Simulation summary

r2SCAN gives an Si2Ga-coordinated S replacing an N dangling-bond atom near the Si3N4/GaN interface on the polar faces of GaN (1.4 Å into the amorphous Si3N4 from interface 1, the Ga face, (0001), of GaN against Si3N4) (remark: one site in one model; not checked against measurements) a passivation reaction energy (negative if exothermic) exchanging atoms with orthorhombic S8 and N2 molecules (Fermi level at mid-gap of GaN) of -0.78 eV.